Simulation summary

compound; space group; case; theory; volume [Å³ per atom]
AlBN2; P3m1; -1.2% biaxial strain in the (10-10) plane; PET-OMat-S (machine-learned potential); 8